Relaxed structures from a DFT study of Si2H6 adsorbed on Ru(0001) precovered with 5.9 Cl per nm²

They can include metastable forms and reference structures, such as a clean host or a free molecule. Learned potentials proposed many of the starting structures, and made any amorphous part.

A slab (Cl6H6Ru64Si2), relaxed in rev-vdW-DF2 with the first 32 atoms held:
78
Lattice="10.8425 0 0 -5.4212 9.3898 0 0 0 25" pbc="T T F"
Ru 0 1.565 6
Ru 2.711 1.565 6
Ru 5.421 1.565 6
Ru 8.132 1.565 6
Ru -1.355 3.912 6
Ru 1.355 3.912 6
Ru 4.066 3.912 6
Ru 6.777 3.912 6
Ru -2.711 6.26 6
Ru 0 6.26 6
Ru 2.711 6.26 6
Ru 5.421 6.26 6
Ru -4.066 8.607 6
Ru -1.355 8.607 6
Ru 1.355 8.607 6
Ru 4.066 8.607 6
Ru 1.355 0.783 8.138
Ru 4.066 0.783 8.138
Ru 6.777 0.783 8.138
Ru 9.487 0.783 8.138
Ru 0 3.13 8.138
Ru 2.711 3.13 8.138
Ru 5.421 3.13 8.138
Ru 8.132 3.13 8.138
Ru -1.355 5.477 8.138
Ru 1.355 5.477 8.138
Ru 4.066 5.477 8.138
Ru 6.777 5.477 8.138
Ru -2.711 7.825 8.138
Ru 0 7.825 8.138
Ru 2.711 7.825 8.138
Ru 5.421 7.825 8.138
Ru 8.135 1.563 10.24
Ru 0.01 1.562 10.271
Ru 2.705 1.553 10.269
Ru 5.445 1.569 10.271
Ru -1.349 3.899 10.273
Ru 1.354 3.903 10.269
Ru 4.069 3.91 10.255
Ru 6.783 3.902 10.271
Ru -2.712 6.252 10.266
Ru 0.012 6.26 10.262
Ru 2.709 6.275 10.276
Ru 5.423 6.265 10.264
Ru -4.066 8.615 10.277
Ru -1.349 8.606 10.266
Ru 1.367 8.614 10.279
Ru 4.062 8.606 10.268
Ru 4.074 0.787 12.341
Ru 9.531 0.759 12.341
Ru 2.735 3.129 12.303
Ru 0.027 3.155 12.329
Ru 5.402 3.166 12.328
Ru 1.344 5.442 12.322
Ru -1.362 5.499 12.303
Ru 4.052 5.453 12.296
Ru 6.75 5.501 12.321
Ru -2.696 7.825 12.301
Ru -0.012 7.81 12.316
Ru 5.427 7.795 12.327
Ru 1.363 0.788 12.378
Ru 6.748 0.771 12.429
Ru 8.134 3.198 12.38
Ru 2.706 7.806 12.36
H 9.707 0.672 14.025
H 3.872 0.807 14.071
Si 8.192 1.57 14.128
H 8.156 3.4 14.062
Cl 4.049 3.951 14.26
Cl -1.342 7.018 14.251
Cl 0.593 4.28 14.383
Cl 6.176 6.684 14.364
Si 5.496 0.766 14.47
Cl 1.405 0.799 14.707
Cl 2.645 7.43 14.651
H 5.507 1.963 15.37
H 0.13 8.986 15.389
H 8.204 1.564 15.619

A slab (Cl6H6Ru64Si2), relaxed in rev-vdW-DF2 with the first 32 atoms held:
78
Lattice="10.8425 0 0 -5.4212 9.3898 0 0 0 25" pbc="T T F"
Ru 0 1.565 6
Ru 2.711 1.565 6
Ru 5.421 1.565 6
Ru 8.132 1.565 6
Ru -1.355 3.912 6
Ru 1.355 3.912 6
Ru 4.066 3.912 6
Ru 6.777 3.912 6
Ru -2.711 6.26 6
Ru 0 6.26 6
Ru 2.711 6.26 6
Ru 5.421 6.26 6
Ru -4.066 8.607 6
Ru -1.355 8.607 6
Ru 1.355 8.607 6
Ru 4.066 8.607 6
Ru 1.355 0.783 8.138
Ru 4.066 0.783 8.138
Ru 6.777 0.783 8.138
Ru 9.487 0.783 8.138
Ru 0 3.13 8.138
Ru 2.711 3.13 8.138
Ru 5.421 3.13 8.138
Ru 8.132 3.13 8.138
Ru -1.355 5.477 8.138
Ru 1.355 5.477 8.138
Ru 4.066 5.477 8.138
Ru 6.777 5.477 8.138
Ru -2.711 7.825 8.138
Ru 0 7.825 8.138
Ru 2.711 7.825 8.138
Ru 5.421 7.825 8.138
Ru -0.011 1.568 10.252
Ru 2.724 1.574 10.255
Ru 5.419 1.575 10.255
Ru 8.14 1.57 10.273
Ru -1.364 3.906 10.274
Ru 1.369 3.899 10.289
Ru 4.054 3.898 10.28
Ru 6.792 3.904 10.277
Ru -2.702 6.254 10.261
Ru -0.003 6.253 10.275
Ru 2.711 6.257 10.274
Ru 5.433 6.266 10.263
Ru -4.059 8.589 10.252
Ru -1.345 8.606 10.275
Ru 1.355 8.601 10.263
Ru 4.079 8.609 10.259
Ru 1.349 0.797 12.299
Ru 6.788 0.771 12.333
Ru 9.49 0.752 12.332
Ru -0.023 3.139 12.31
Ru 5.417 3.172 12.326
Ru -1.355 5.449 12.325
Ru 1.351 5.468 12.332
Ru 4.098 5.472 12.301
Ru 6.767 5.476 12.311
Ru 0.036 7.804 12.33
Ru 2.712 7.831 12.308
Ru 5.397 7.848 12.327
Ru 4.082 0.774 12.413
Ru 2.716 3.127 12.394
Ru 8.124 3.099 12.381
Ru -2.711 7.789 12.373
H 7.017 0.664 14.035
H 1.188 0.932 13.993
H -2.783 7.626 14.072
Si 2.679 0.044 14.154
Cl 5.434 4.901 14.248
Cl -0.194 4.567 14.253
Cl 1.4 7.201 14.293
Si 5.395 0.943 14.425
Cl 4.447 8.747 14.38
Cl 8.134 2.977 14.698
Cl 2.675 3.23 14.734
H 5.402 2.201 15.213
H -0.086 9.233 15.444
H 2.643 0.048 15.642

A slab (Cl6H6Ru64Si2), relaxed in rev-vdW-DF2 with the first 32 atoms held:
78
Lattice="10.8425 0 0 -5.4212 9.3898 0 0 0 25" pbc="T T F"
Ru 0 1.565 6
Ru 2.711 1.565 6
Ru 5.421 1.565 6
Ru 8.132 1.565 6
Ru -1.355 3.912 6
Ru 1.355 3.912 6
Ru 4.066 3.912 6
Ru 6.777 3.912 6
Ru -2.711 6.26 6
Ru 0 6.26 6
Ru 2.711 6.26 6
Ru 5.421 6.26 6
Ru -4.066 8.607 6
Ru -1.355 8.607 6
Ru 1.355 8.607 6
Ru 4.066 8.607 6
Ru 1.355 0.783 8.138
Ru 4.066 0.783 8.138
Ru 6.777 0.783 8.138
Ru 9.487 0.783 8.138
Ru 0 3.13 8.138
Ru 2.711 3.13 8.138
Ru 5.421 3.13 8.138
Ru 8.132 3.13 8.138
Ru -1.355 5.477 8.138
Ru 1.355 5.477 8.138
Ru 4.066 5.477 8.138
Ru 6.777 5.477 8.138
Ru -2.711 7.825 8.138
Ru 0 7.825 8.138
Ru 2.711 7.825 8.138
Ru 5.421 7.825 8.138
Ru 2.718 1.549 10.282
Ru 0.008 1.559 10.266
Ru 5.421 1.559 10.254
Ru 8.136 1.554 10.282
Ru -1.352 3.911 10.25
Ru 1.359 3.9 10.272
Ru 4.077 3.912 10.263
Ru 6.776 3.909 10.275
Ru -2.7 6.26 10.267
Ru -0.001 6.268 10.279
Ru 2.727 6.265 10.27
Ru 5.424 6.257 10.278
Ru -4.055 8.609 10.272
Ru -1.356 8.608 10.287
Ru 1.364 8.605 10.271
Ru 4.07 8.604 10.286
Ru 1.328 0.791 12.337
Ru 4.088 0.793 12.337
Ru 6.757 0.799 12.325
Ru 9.522 0.776 12.336
Ru -0.033 3.139 12.315
Ru 2.717 3.14 12.307
Ru 5.425 3.111 12.319
Ru 8.163 3.151 12.318
Ru 4.048 5.442 12.331
Ru -1.354 5.455 12.318
Ru 1.376 5.464 12.3
Ru 6.775 5.489 12.316
Ru -2.724 7.801 12.331
Ru 0.025 7.824 12.332
Ru 2.675 7.837 12.344
Ru 5.433 7.799 12.32
Cl 5.401 1.625 14.274
Cl -1.392 3.99 14.283
Cl 2.828 4.564 14.284
Cl -3.99 6.948 14.274
Cl 0.021 0.725 14.381
Cl 1.323 7.651 14.375
H 8.187 1.248 15.85
H 4.022 7.218 15.862
Si 8.063 0.451 17.107
Si 4.117 8.014 17.122
H 1.228 9.375 17.235
H 5.527 8.48 17.284
H 8.371 1.345 18.265
H 3.783 7.118 18.271

A slab (Cl6H6Ru64Si2), relaxed in rev-vdW-DF2 with the first 32 atoms held:
78
Lattice="10.8425 0 0 -5.4212 9.3898 0 0 0 27.5" pbc="T T F"
Ru 0 1.565 6
Ru 2.711 1.565 6
Ru 5.421 1.565 6
Ru 8.132 1.565 6
Ru -1.355 3.912 6
Ru 1.355 3.912 6
Ru 4.066 3.912 6
Ru 6.777 3.912 6
Ru -2.711 6.26 6
Ru 0 6.26 6
Ru 2.711 6.26 6
Ru 5.421 6.26 6
Ru -4.066 8.607 6
Ru -1.355 8.607 6
Ru 1.355 8.607 6
Ru 4.066 8.607 6
Ru 1.355 0.783 8.138
Ru 4.066 0.783 8.138
Ru 6.777 0.783 8.138
Ru 9.487 0.783 8.138
Ru 0 3.13 8.138
Ru 2.711 3.13 8.138
Ru 5.421 3.13 8.138
Ru 8.132 3.13 8.138
Ru -1.355 5.477 8.138
Ru 1.355 5.477 8.138
Ru 4.066 5.477 8.138
Ru 6.777 5.477 8.138
Ru -2.711 7.825 8.138
Ru 0 7.825 8.138
Ru 2.711 7.825 8.138
Ru 5.421 7.825 8.138
Ru 2.717 1.548 10.285
Ru 0.007 1.559 10.267
Ru 5.42 1.56 10.255
Ru 8.134 1.554 10.281
Ru -1.353 3.912 10.25
Ru 1.358 3.9 10.272
Ru 4.075 3.912 10.263
Ru 6.775 3.91 10.275
Ru -2.701 6.26 10.268
Ru -0.002 6.269 10.28
Ru 2.726 6.264 10.27
Ru 5.424 6.257 10.28
Ru -4.055 8.609 10.275
Ru -1.356 8.607 10.291
Ru 1.363 8.604 10.271
Ru 4.069 8.604 10.285
Ru 1.323 0.792 12.343
Ru 4.088 0.793 12.34
Ru 6.755 0.799 12.324
Ru 9.52 0.776 12.334
Ru -0.033 3.14 12.314
Ru 2.715 3.139 12.308
Ru 5.425 3.112 12.319
Ru 8.162 3.152 12.317
Ru 4.046 5.441 12.33
Ru -1.354 5.455 12.319
Ru 1.377 5.463 12.3
Ru 6.775 5.49 12.317
Ru -2.724 7.801 12.335
Ru 0.028 7.825 12.337
Ru 2.676 7.836 12.342
Ru 5.432 7.8 12.322
Cl 5.405 1.632 14.279
Cl -1.382 3.982 14.281
Cl 2.813 4.576 14.282
Cl -3.989 6.941 14.281
Cl -0.008 0.687 14.389
Cl 1.35 7.695 14.383
H 0.302 2.842 17.238
H -3.347 9.038 17.525
Si 0.938 2.447 18.532
H 5.282 8.836 18.491
Si 1.187 0.118 18.632
H 2.27 3.117 18.626
H 0.08 2.932 19.653
H -3.629 9.102 19.934
